compound & case & theory & remark & computed VBM–CBM gap (counting any defect levels) [eV] \\
\hline
wurtzite Al$_{0.67}$Sc$_{0.33}$N with 4.17% Be on the cation sublattice and 4.17% O on the anion sublattice & stress-free, one quasi-random Al30Sc16Be2N46O2 cell & GGA-PBEsol & the same calculation in HSE06 missed its lab check & 3.1 \\